First-principles data

compound & symmetry & case & theory & remark & result \\
\hline
α-cristobalite SiO2(101) with 4.9 single silanols per nm² & - & band of the Mo-O stretch of O bonded to Mo and Si (mixed with the Si-O stretch of O bonded to Mo and Si; one mode per cell) at the reacting site before the step O-MoCl4* + N2H4 → O-MoCl3(NHNH2)* + HCl (earlier: MoCl5 binds at O-H and loses Cl as HCl), 1.6 nm² cell & r2SCAN+rVV10 & not checked against measurements & per-cell infrared absorption intensity for light polarized normal to the surface 350 km/mol \\
a-InGaO (In:Ga = 3:1) & - & O atom (bonded to 3 In and 1 Ga; 2.63 Å from the defect) at an O vacancy holding one H (charge +1; as H on metal; the missing O was bonded to 3 In and 1 Ga; nearest metals In at 2.1 Å, Ga at 2.2 Å, In at 2.2 Å, In at 2.5 Å and In at 3.4 Å) & LAK on r2SCAN geometries & such values missed their lab check; a learned potential made the glass & nuclear quadrupole coupling constant C_Q of ¹⁷O -2.18 MHz \\
diamond-cubic Ge & Fd-3m & interstitial Pt, neutral, 1e20 defects/cm³ & HSE06 (partly with r2SCAN force constants) + T-matrix and Boltzmann transport & the same calculation in r2SCAN missed its lab check; from a small supercell, whose images affect the defect strongly; rough, as an atom is too loosely held to be harmonic & phononic thermal conductivity k_ph at 200 K 38.9 W/m-K; phononic thermal conductivity k_ph at 400 K 24.0 W/m-K; phononic thermal conductivity k_ph at 600 K 17.7 W/m-K \\
adsorbed CH2CCHCCH → adsorbed CH2CCHCC + adsorbed H on η2-CuAl(001) with Al/Cu termination, lattice axes labelled so that b < c < a & - & - & r2SCAN+rVV10//rev-vdW-DF2 & not checked against measurements & energy change of the surface reaction, each species adsorbed on its own 0.15 eV \\
a shorted capacitor of polar (Pca21) Hf0.5Zr0.5O2 (001) between Mo(110) electrodes & - & 8 cation planes thick, ordered alloy, at +2% biaxial strain, bcc Mo strained to fit the film, abrupt single-domain model, polarization counted from cubic fluorite & RPBE on r2SCAN+rVV10 geometries & not checked against measurements & out-of-plane electric field in the film (negative when opposite to the polarization) 0.9 MV/cm \\
AlH3(N(CH3)3) on the Al/Ru-terminated RuAl(110) surface & - & - & optB88-vdW//rev-vdW-DF2 & the same calculation in rev-vdW-DF2 missed its lab check & chemisorption or physisorption energy (negative if bound) -3.58 eV; formation energy taking Al(s), CH4(g), NH3(g) and H2(g) as the reference states -1.19 eV \\
hexagonal 2H-MoS2 (P63/mmc) with Mo sites 3.12% occupied by V (5.8×10²⁰ dopants/cm³) & - & neutral dopants periodically arranged in the layered bulk, cell fixed to the undoped r2SCAN+rVV10 one, spin-orbit interaction omitted & r2SCAN on r2SCAN+rVV10 geometries & not checked against measurements & rigid-band Fermi energy measured downward from the valence band edge of the dopant-free host at matched hole density 0.321 eV; rigid-band density of states at the Fermi level of the undoped host at the same hole concentration 2.9e+21 per eV per cm³ \\
bare anatase TiO2(101) & - & surface Ti atom (bonded to 5 O, and to Cl of the adsorbate; 0.8 Å below the adsorbate-free surface's top heavy atom) beside intact adsorbed HCl, coverage 0.86 per nm² & HSE06 ΔSCF on r2SCAN+rVV10 geometries & its lab check passed, but had no case like this; less sure for a transition metal in a compound & E_B(Ti 2p3/2) − E_B(substrate Ti 2p3/2) -0.09 eV \\
orthorhombic BCoRe & Pnma, #62 & - & LAK & not checked against measurements; the lattice has imaginary phonons at 295 K in one or more functionals & G/A (ballistic) across (111) 0.638 ×10¹⁵ S/m²; ⟨G/A⟩ in the ballistic limit, averaged over all plane normals 0.544 ×10¹⁵ S/m² \\
SiO2-covered 4H-SiC(1-100) & - & interstitial C (charge 0; 0.9 Å into the 4H-SiC from the interface; nearest its centre are C at 0.0 Å, C at 1.4 Å and C at 1.5 Å) in a stack & PBEsol on HSE06 geometries & atoms' shifts narrowly missed their lab check; one small model of the interface; includes a wider rearrangement of the stack; atoms move off their sites & initial-state O 1s binding energy shift due to the defect, for a single atom 2.6 Å from the defect centre -0.42 eV; initial-state Si 2p binding energy shift due to the defect, for a single atom 2.8 Å from the defect centre 0.25 eV; initial-state Si 2p binding energy shift due to the defect, for a single atom 2.9 Å from the defect centre 0.05 eV; initial-state Si 2p binding energy shift due to the defect, for a single atom 3.0 Å from the defect centre 0.07 eV; initial-state C 1s binding energy shift due to the defect, for a single atom 3.0 Å from the defect centre -0.04 eV; initial-state Si 2p BE shift due to the defect for the atom with the lower of 2 distinct values 3.1 Å from its center 0.12 eV \\
protonolysis reaction Ti(CH3)Cl3 + (CH3)2NNH2 → Ti(CH3N(CH3)NH)(CH3)Cl2 + HCl in the gas phase & - & - & transition-state theory with Eckart tunneling on CCSD(T)//ωB97X-D3(BJ) & the same calculation in ωB97M-V missed its lab check on rates; its basis overbinds saddles with such heavy atoms, so the barrier is probably too low & log₁₀[k_∞(100 °C)/(cm³ molec⁻¹ s⁻¹)] -19.1; log₁₀[k_∞(200 °C)/(cm³ molec⁻¹ s⁻¹)] -18.4; log₁₀[k_∞(300 °C)/(cm³ molec⁻¹ s⁻¹)] -17.9; log₁₀[k_∞(400 °C)/(cm³ molec⁻¹ s⁻¹)] -17.6 \\
a-GaZnO (Ga:Zn = 1:5) & - & Zn atom (bonded to 4 O; 3.30 Å from the defect) at an O vacancy holding two H (charge 0; as two H on metals; the missing O was bonded to 1 Ga and 3 Zn; nearest metals Ga at 1.6 Å, Zn at 2.1 Å, Zn at 2.2 Å, Zn at 3.0 Å and Zn at 3.5 Å) & LAK on r2SCAN geometries & such values missed their lab check; a learned potential made the glass; includes a lasting rearrangement of the glass & ⁶⁷Zn C_Q 28.6 MHz \\
B4C & Cm & interstitial Ar & HSE06 & the carriers may be the host's own; a lower state may be missing; the guest may have taken a host atom's site; this method missed its lab check & most positive stable charge state 2 e; lowest value of q among the stable charge states -2 e \\
the reaction SiH2Cl2* → SiH2Cl* + Cl* on Si-terminated TaSi2(10-12) precovered with 11.8 Si per nm² & - & 1.53 nm² cell & harmonic transition-state theory on rev-vdW-DF2 & this method missed its lab check on clean surfaces' barriers & log10 of the rate constant of the forward reaction in s⁻¹ at 200 °C 5.7; log10 of the rate constant of the forward reaction in s⁻¹ at 300 °C 6.9; log10 of the rate constant of the forward reaction in s⁻¹ at 400 °C 7.6; log10 k_b (s⁻¹ per site, unit coverages) at 300 °C -1.9; log10 γ at 300 °C, γ = reaction probability per gas-surface collision -5.0 \\
short-circuited Mo(110)/Pca2_1-HfO2(001)/Mo(110) heterostructure & - & 8 cation planes thick, bcc Mo strained to fit the film, abrupt single-domain model, polarization counted from cubic fluorite, with 1/2 H added for each outermost cation at its top interface, polarized away from the top interface & r2SCAN+rVV10 & not checked against measurements & ratio of the out-of-plane polarization in the middle of the film to that of the bulk 108 % \\
wurtzite Al0.67Sc0.33N with Zn on 2.08% of the cation sites and Ti on 2.08% of the cation sites & - & stress-free, one quasi-random Al30Sc16TiZnN48 cell, uniform polarization reversal through the layered hexagonal structure & r2SCAN+rVV10 & - & average relative displacement of anions and cations on polarization reversal 1.036 Å; effective charge of an anion over its travel -3.03 e \\
hydroxylated hexagonal (wurtzite) ZnO(10-10) with terminal OH at 3.0, bridging OH at 3.0 and H2O at 3.0 per nm² & - & Al atom (in C2H6Al; bonded to 2 C, and to 2 O of the surface) of the adsorbed product of the step O-H* + AlMe3 → O-AlMe2* + CH4, adsorption density 0.75 nm⁻² & r2SCAN ΔSCF on r2SCAN+rVV10 geometries & not checked against measurements; the product may have lower forms & binding-energy shift ΔE_B of the Al 2p3/2 level relative to Al with 3 C neighbors in gaseous Me3Al -1.72 eV; initial-state Al 2p3/2 binding energy shift vs. Al bonded to 3 C in gas-phase AlMe3 -0.67 eV; ΔBE_FS of Al 2p3/2 relative to Al bonded to 3 C in gaseous TMA -1.05 eV \\
reaction Rh(C2H4)2(acac)* → Rh(C2H4)2* + acac* on Rh(111) precovered with 5.1 C2H5 per nm² & - & 1.57 nm² cell, acac: acetylacetonate & RPBE//rev-vdW-DF2 & DFT didn't follow the whole path; the reactant is unbound in this method, so this means little & forward barrier E_a,fwd, referenced to the adsorbed reactant 4.04 eV \\
sublimation 1/2 Mn2(C7H12N3)2(C5H5)2(s) → MnC12H17N3(g) (C7H12N3 has SMILES C1CN=C2[N-]CCCN2C1) & - & crystalline molecular solid, P-1 symmetry, primitive-cell Z = 1 & r2SCAN-D4//rev-vdW-DF2 & the same calculation in rev-vdW-DF2 missed its lab check on differences between like compounds; the crystal's bond lengths may be wrong, to judge by measurements & sublimation energy at 0 K without ZPE 160.4 kJ mol⁻¹; sublimation enthalpy ΔH_sub at 298 K 154.9 kJ mol⁻¹ \\
4H-silicon carbide & P6_3mc, #186 & complex formed by phosphorus replacing silicon and chlorine replacing carbon, 4H polytype, 0 charge state, C site with 4 Si neighbors at 1.88–1.90 Å and Si site with 4 C neighbors at 1.89–1.90 Å & r2SCAN & such values missed their lab check; the frozen core may make Si's shifts 10 to 20% too large & initial-state E_B(defective) − E_B(pristine) for Si 2p, averaged over 2 atoms 2.9 Å from the defect center 0.95 eV; Si 2p E_B(defective) − E_B(pristine) in the initial-state picture for an atom 3.3 Å from the defect centre -0.63 eV; initial-state E_B(defective) − E_B(pristine) for Si 2p, averaged over 3 atoms 3.6 Å from the defect center 0.10 eV \\
cubic cobalt disilicide & Fm-3m, #225 & Sn on Si's site near Si on Co's site & LAK + defect scattering theory & not checked against measurements & residual resistivity per atomic percent in the dilute limit 8.21 μΩ cm per at.% \\
silicon & - & complex formed by antimony on a lattice site and platinum on a lattice site, ground-state configuration in each charge state & DD-r2SCAN & the spin is unsure & (0/-1) defect level above the top of the valence band 0.93 eV; dε(0/-1)/dP, referenced to the VBM 0 meV/GPa; pressure coefficient of E_C − ε(0/-1) -17 meV/GPa \\
cubic lanthana & Ia-3, #206 & interstitial gold atom & r2SCAN with HSE06 band edges & a lower state may be missing; the carriers may be the host's own; a further charge may be stable & most positive stable charge state 3 e \\
amorphous SiO2 with an amorphous Al2O3 overlayer & - & O atom (bonded to 2 Si at 1.61 to 1.63 Å with an angle of 151°; 3.6 Å from the defect's centre; 5.4 Å into the amorphous SiO2 from the interface) at interstitial H (charge +1; 3.3 Å into the amorphous SiO2 from the interface) in a stack & HSE06 ΔSCF & atoms' shifts narrowly missed their lab check; one small model of the interface; includes this model's interface dipole & oxygen 1s binding energy minus its average over the interior of the amorphous Al2O3 lacking the defect 1.23 eV \\
H_i (intralayer) in free-standing monolayer 1T-ZrSe2 & - & - & HSE06 & depends on the cell's size; the same atoms are lower as another defect; not checked against measurements & binding energy of the free neutral atom to the sheet (positive if bound) 0.70 eV \\
cubic gallium arsenide & F-43m, #216 & Se substituting for As at the Ga core of a 30° Shockley partial, Burgers vector 1/6⟨112⟩, line along ⟨110⟩, glide plane (111), core structure: glide set, with its core atoms paired along the line, one defect per 16.0 Å of line & r2SCAN & this method missed its lab check in Si; includes the potential of a charged line, which depends on the cell & E_b to the dislocation (q = +1, E_b > 0 attractive) 0.35 eV \\
association complex formed by HfH(CH3O)3 and AlH3 in the gas phase before they exchange ligands to yield HfH2(CH3O)2 and AlH2(CH3O) & - & spin multiplicity 1 & ωB97X-D3(BJ) & - & entropy relative to the separated reactants at 298 K and 1 bar -139.8 J/(mol K); length of the extra hafnium-aluminum bond connecting the two reaction partners 2.92 Å; Mayer bond order (MBO) of the additional Hf–Al bond linking the reactants 0.37; length of the extra hydrogen-aluminum bond connecting the two reaction partners 1.68 Å; Mayer bond order (MBO) of the additional H–Al bond linking the reactants 0.56; overall charge on the first reactant's atoms by Hirshfeld (stockholder) partitioning 0.12 e \\
Nb5 cluster on Ta(110) & - & most favorable stacked or standing-up configuration & r2SCAN+rVV10 & - & shortest Nb-Nb bond length in the cluster 2.51 Å; shortest adsorbate–Ta(surface) distance 2.51 Å; total Bader charge of the cluster -0.06 e; cluster net spin magnetic moment from Hirshfeld analysis 0.0 μB; cluster/support interaction energy with the isolated cluster kept at its adsorbed geometry (positive for attraction) 18.10 eV \\
a-InZnO (In:Zn = 5:1) & - & In atom (bonded to 5 O; 3.42 Å from the defect) at an O vacancy (charge +2; the missing O was bonded to 3 In and 1 Zn; nearest metals Zn at 2.1 Å, In at 2.4 Å, In at 2.5 Å, In at 2.6 Å and In at 3.1 Å) & LAK on r2SCAN geometries & such values missed their lab check, which had only other elements; a learned potential made the glass & ¹¹⁵In quadrupole coupling C_Q (eQV_zz/h) 281 MHz \\
Ir(111) (clean) & - & band of the Ir-C stretch of CH2 bonded to C and Ir (mixed with the skeletal bend at CH2 bonded to two C; one mode per cell) at the reacting site after the step Ru(EtCp)2 → C14H17Ru* + H* (Ru(EtCp)2 dissociates at a C-H bond of an ethyl's CH3), cell covering 1.0 square nanometres & PBEsol & such values missed their lab check in r2SCAN+rVV10; the product may have lower forms & ω_harm 473 cm⁻¹ \\
perovskite BaZrO3 with 1 Ba replaced by Na and 1 O by F in a supercell of 8 formula units & - & lowest-energy configuration found, zero stress, space group Amm2 & DD-PBE0 on r2SCAN+rVV10 geometries & not checked against measurements & calculated energy band gap 5.19 eV \\
a-InGaO (In:Ga = 2:1) & - & In atom (bonded to 5 O; 3.62 Å from the defect) at an O vacancy (charge +2; the missing O was bonded to 2 In and 2 Ga; nearest metals Ga at 2.3 Å, Ga at 2.3 Å, In at 2.4 Å, In at 2.4 Å and In at 3.6 Å) & r2SCAN & such values missed their lab check, which had only other elements; a learned potential made the glass & ¹¹⁵In quadrupole coupling C_Q (eQV_zz/h) 134 MHz; quadrupolar asymmetry 0.27 \\